Simulation summary

With GGA-PBEsol, we obtain for Mo substituting for Ti in Ti2NbCN2 in Immm (25% Mo) a near-Fermi-level density of states (DOS, window half-width ≈ 0.4 eV) of 0.401 states/eV per atom.
Calculations on a freestanding sheet of SbN with SCAN yield a conduction band minimum below the vacuum level of 3.04 eV.
Calculations on RuCuAl4 in I422, #97 with vdW-DF-cx yield a near-Fermi-level density of states (DOS, window half-width ≈ 0.4 eV) of 0.483 states/eV per atom.
Calculations on In3Ga3B2N8 in Cm with PET-MAD-S 1.6 (machine-learned potential) yield a polycrystalline shear modulus in the Voigt-Reuss-Hill approximation of 69.42 GPa, an isotropic Young's modulus in the Voigt–Reuss–Hill (VRH) scheme of 184.3 GPa and a maximum phonon frequency at Γ (simulation cell) of 1196 cm-1.
Calculations on a freestanding sheet of Sn2GeSe6 in C2/m, #12 (1 layer thick) with PBEsol+D3(BJ) (remark: doubtful: it includes the strain energy of another functional's geometry) yield a formation energy of -0.14 eV per atom.
With r²SCAN, we obtain for Cs6OBrCl3 in R-3c, #167 a calculated Eg of 2.52 eV.
Calculations on the (110) surface of IrCoCdSi in P4mm (4.0 Å film) with r²SCAN yield a work function φ of 4.63 eV.
With GGA-PBE, we obtain for the (110) surface of B19 TiAu in Pmma (7.3 Å film) a work function φ of 4.04 eV.